First-principles data

Within PBE+D3(BJ), InGaAlP$_3$ (indium gallium aluminum phosphide) [Imm2, #44] (-1.5% biaxial strain in the (001) plane) is found to have a reciprocal of the direction-averaged inverse hole effective mass of 0.233 m0.
MoSi (molybdenum silicide) [P2$_1$3, #198] was studied in r2SCAN+rVV10, where its mean atomic volume equals 14.3 Å^3/atom.
TaVMoC2 [R3m] (+3% uniaxial strain along [1-100]) was studied in PBE, where its mean atomic volume equals 11.7 Å^3/atom.
TiMoN2 [P63/mmc] (at 4 GPa) was studied in PBEsol, where its mean atomic volume equals 9.5 Å^3/atom.